Computed values

Q: What does PBEsol on HSE06 geometries give for a nitrogen-on-gallium antisite defect in hexagonal gallium mononitride (charge -2, spin 1, about C1 symmetry, nucleus: Ga with 4 N at 1.91 to 1.93 Å, 2.69 Å from the atom with the most spin) (remark: the state is in doubt; the ground state is unsure)?
A: The ⁶⁹Ga quadrupolar coupling constant CQ is 18.7 MHz and the local spin population from Voronoi analysis is 0.051 electrons.